formula, symmetry, functional, remark, energy relative to the composition-weighted average of SnPtO4 and GePtO4 in their Cmmm forms [meV atom⁻¹]
GeO8Pt2Sn, "Immm, orthorhombic", r²SCAN, doubtful: the cell and its end members may not have kept one structure, 14.55